Crystal; Symmetry; Functional; Result
zirconium niobium nitride (Zr6NbN7); R-3; PBEsol; "D_calc 7.55 g cm⁻³; energy relative to competing phases 22 meV/atom; DOS at the Fermi level 0.33 per eV per atom"
Cs2PtIr2Te6; P-31m; r²SCAN+rVV10; "D_calc 7.33 g cm⁻³; energy relative to competing phases 44 meV/atom; crystal binding energy relative to isolated atoms 4.04 eV per atom"